| Compound | Symmetry | Theory | Bulk modulus [GPa] |
|---|---|---|---|
| SrPt2Zn3 | P6/mmm | r²SCAN | 104 |
| CaMo2O5(SeO3)2 | P-1, No. 2 | r2SCAN+rVV10 | 43 |
| Sn4AsTeSe2 | P2/m, No. 10 | r2SCAN+rVV10 | 57 |
| C11H16N2O6Zn | P1, No. 1 | r2SCAN+rVV10 | 28 |